Computed values

AlMe3 adsorbed on fluorinated bixbyite In2O3(111), with 3.4 bridging F per nm² (intact molecule, surface coverage 0.56 nm^-2) was studied in HSE06-D3//r2SCAN+rVV10 (remark: not checked against measurements; at best metastable, as a reacted form is lower in r2SCAN+rVV10), where its adsorption energy (against half a free Al2Me6 molecule) equals -1.57 eV.

AlMe3 adsorbed on bare anatase TiO2(001) (intact molecule, surface coverage 0.78 nm^-2) was studied in r2SCAN+rVV10 (remark: not checked against measurements; the real surface's reconstruction is left out; at best metastable, as a reacted form is lower in r2SCAN+rVV10; a bond of the surface opens), where its adsorption energy (against half a free Al2Me6 molecule) equals -1.92 eV.

Within ωB97M-V//r2SCAN+rVV10, AlMe3 adsorbed on hydroxylated wurtzite ZnO(10-10), with 3.0 terminal OH, 3.0 bridging OH and 3.0 H2O per nm² (intact molecule, surface coverage 0.75 nm^-2) (remark: not checked against measurements; a bond of the surface opens) is found to have an adsorption energy (against half a free Al2Me6 molecule) of -1.11 eV.

Within ωB97M-V//r2SCAN+rVV10, AlMe2Cl adsorbed on GaN(0001), with three F for every four top Ga atoms (intact molecule, surface coverage 0.95 nm^-2) (remark: not checked against measurements; the slab has an unscreened polarization field; at best metastable, as a reacted form is lower in r2SCAN+rVV10; a bond of the surface opens) is found to have an adsorption energy (against half a free [AlMe2Cl]2 molecule) of -2.49 eV.

AlMe2Cl adsorbed on α-cristobalite SiO2(101) with 4.9 single silanols per nm² (intact molecule, surface coverage 0.61 nm^-2) was studied in RPBE-D3//r2SCAN+rVV10 (remark: the same calculation in r2SCAN+rVV10 missed its lab check), where its adsorption energy (against half a free [AlMe2Cl]2 molecule) equals -0.55 eV.

Within ωB97M-V//r2SCAN+rVV10, AlMe3 adsorbed on a free monolayer of h-BN (intact molecule, surface coverage 0.74 nm^-2) (remark: not checked against measurements) is found to have an adsorption energy (against half a free Al2Me6 molecule) of -0.19 eV.

The reaction GaCH3(g) → GaCH3* (adsorption of a growth species) on clean InP(001)-2×4 with mixed dimers (2.77 nm² cell) was studied in r2SCAN+rVV10 (remark: not checked against measurements; a bond of the slab itself opens), where its adsorption energy (negative if bound) equals -1.92 eV.

AlCl3 on Si(100)-(2×1) where every dimer carries one OH on one atom and one H on the other, the OH always on the same side of the row (intact molecule, surface coverage 0.85 nm^-2) was studied in RPBE-D3//r2SCAN+rVV10 (remark: not checked against measurements), where its adsorption energy (against half a free Al2Cl6 molecule) equals -1.10 eV.